First-principles data

Formula; Symmetry; System; Functional; Remark; Result
adsorbed cyclo-CCCHCH(O)CHCH on the (110) surface of molybdenum; -; -; r2SCAN+rVV10//rev-vdW-DF2; "the same calculation in rev-vdW-DF2 missed its lab check; some starts fell apart, so it may be short-lived"; formation energy relative to H2O(g), CH4(g) and H2(g) 5.50 eV
Te-doped GaAs (F-43m, 6.25% of As sites substituted, 1.4×10²¹ cm⁻³); -; neutral dopants arranged periodically, fixed undoped r2SCAN cell, without spin-orbit interaction; DFT (r2SCAN); the same calculation in HSE06 missed its lab check; calculated doping-induced change in the separation of the host-like conduction and valence band edges 0.065 eV
the aqueous cleavage of the Si-H bond of Si(GeH3)F2-H (a cluster model of SiGe) by HF2⁻; -; 3 further explicit waters, etchant at 1 mol/L, associative path; PBE0-D3(BJ)/SMD//B3LYP-D4; "this method missed its lab check; the change with temperature is unreliable"; log₁₀(k_TST/s⁻¹) per bond (80 °C, [etchant] = 1 M) 6.8
AlN(0001) with 75% of the surface Al atoms bearing NH2 and 25% bearing NH3; -; reaction N-H* + SiMe3(NMe2) → N-SiMe3* + HNMe2 (SiMe3(NMe2) = (dimethylamino)trimethylsilane), 1.00 nm² supercell, gas pressure 10 Pa; transition-state theory on ωB97M-V//r2SCAN+rVV10; "r2SCAN+rVV10 missed its lab check on sticking probabilities; a lower path may exist; the polar slab has an unscreened field"; "base-10 logarithm of the per-site net rate in s⁻¹ at 150 °C, assuming no competing reactions -28.8; base-10 logarithm of the per-site net rate in s⁻¹ at 250 °C, assuming no competing reactions -23.9; base-10 logarithm of the per-site net rate in s⁻¹ at 350 °C, assuming no competing reactions -20.6; base-10 logarithm of the per-site net rate in s⁻¹ at 450 °C, assuming no competing reactions -18.2"
monoclinic HfO2; P21/c; Rh on Hf's site, net spin 1 μB at charge -2 and 0 μB at charge -3, in a metastable form at charge -3; HISS; "a lower electronic state was found; one vibration describes it poorly; the host also self-traps holes; such values missed their lab check"; full width at half maximum of the emission band at 0 K for hole capture at charge -3 0.50 eV
bond scission in a free As(CF3) molecule yielding As and CF3; -; -; CCSD(T)//ωB97X-D3(BJ); not checked against measurements; bond dissociation energy at 0 K 2.23 eV
zinc-blende Ge0.5Si0.5; -; interstitial Na (Na_i), modeled as ordered, q = +1 defects at 1E20/cm³, no phonon scattering by electrons or holes; HSE06 (partly with r2SCAN force constants) + T-matrix and Boltzmann transport; "the same calculation in r2SCAN missed its lab check on dopants that give free carriers; the real, disordered material conducts heat much less well"; lattice thermal conductivity at 300 K with defect scattering from force-constant changes only (defect mass neglected) 90.8 W m-1 K-1
diamond-cubic Ge; Fd-3m; Au on Ge's site, net spin 0 μB at charge -1 and 1 μB at charge -2; hybrid DFT (HSE06); the spin is unsure; "ΔQ (-1/-2) 2.43 amu^½ Å; largest single-atom relaxation between charge states -1 and -2 0.09 Å"
pristine RuAl(110); -; "surface Ru atom (bonded to 6 Al and 4 Ru, and to C and O of the adsorbate; 0.1 Å above the adsorbate-free surface's top heavy atom) beside intact adsorbed HCOOH, areal coverage of 1.00 per square nanometer"; r2SCAN on r2SCAN+rVV10 geometries; at best metastable, as a reacted form is lower; "Q_Bader of Ru (ground state) -1.19 e; final-state Bader charge of Ru, including the core-hole charge -1.17 e"
hydrogenated amorphous silicon nitride (SiN:H) with 20% H (modelled as Si44N62H26); -; reaction Si-H + H2S → Si-SH + H2 of one molecule with one Si-H bond, lowest found in a search over such bonds; r2SCAN on r2SCAN+rVV10 geometries; "the same calculation in r2SCAN+rVV10 missed its lab check on reaction energies; the glass is a bond-switching model"; energy of reaction (referenced to the free gas and pristine glass, with the byproduct desorbed to the gas phase, negative when favorable) -0.69 eV
missing oxygen atom in amorphous In-Ga oxide with an In-to-Ga atomic ratio of 1:5; -; -; HSE06 (relaxed in HSE06); "a learned potential made the glass; not checked against measurements; the RPA puts such levels lower in energy"; standard deviation among samples of the (+2/0) adiabatic transition level, each charge's most stable site 0.13 eV
gas-phase EI fragmentation pathway WFCl5 + e⁻ → WCl5 + F⁺ + 2e⁻; -; -; PBE0-D3(BJ)//ωB97X-D3(BJ); not checked against measurements; thermodynamic threshold (T = 0 K) 21.15 eV